Calculated properties

| Crystal | Case | Functional | Remark | Result |
|---|---|---|---|---|
| Ta-terminated rock-salt TaN(111) / hcp Ru(0001) junction | bottom-to-top order, 3:4 surface-cell match, maximum strain 0.2%, 30° twist between close-packed rows of successive crystals | r2SCAN + Landauer transport | this method missed its lab check on sharp joins of pure metals; an idealized interface | RA 0.909 fΩ m²; average electron reflection probability R from the lower TaN side 60.5 %; mean reflection coefficient for electrons arriving from the top Ru layer 60.2 %; area-normalised Landauer conductance, G/A 0.6635 ×10¹⁵ S/m² |
| L12 Al3Sc(111) / C54 TiSi2(001) junction | listed from the bottom up, matched at 3:4 surface cells, strained by up to 2.7%, close-packed rows parallel, with a the shortest axis and c the longest | PBEsol + Landauer transport | the same calculation in r2SCAN missed its lab check on sharp joins of pure metals; an idealized interface | RA 1.97 fΩ m²; average electron reflection probability R from the lower Al₃Sc side 53.1 %; mean electron reflection probability for incidence from the upper TiSi₂ 49.2 %; area-normalised Landauer conductance, G/A 0.2592 ×10¹⁵ S/m² |
| θ-CuAl₂ (5̄ 5 6̄)/(1̄ 1 4̄) 28° asymmetric GB | - | PBEsol + Landauer transport | the same calculation in r2SCAN missed its lab check on pure metals' clean boundaries; may not be converged | RA 1.16 fΩ m²; 1 − T̄ for electrons incident from the (5̄ 5 6̄) grain (T̄ = mean transmission probability) 53.3 %; 1 − T̄ for electrons incident from the (1̄ 1 4̄) grain (T̄ = mean transmission probability) 57.2 %; area-normalised Landauer conductance, G/A 0.4760 ×10¹⁵ S/m² |
| MoP (101̄2) twin boundary (WC type) | - | PBEsol + Landauer transport | the same calculation in r2SCAN missed its lab check on pure metals' clean boundaries | RA 1.09 fΩ m²; electron reflection coefficient R (mean) 44.4 %; area-normalised Landauer conductance, G/A 0.4095 ×10¹⁵ S/m² |